{"compound": "Ti3SiC2", "space_group": "P63/mmc", "system": "neutral C vacancy, removed C referred to the pure element", "method": "PBEsol on rescaled r2SCAN geometries", "remark": "not checked against measurements", "energy of formation [eV]": 2.41}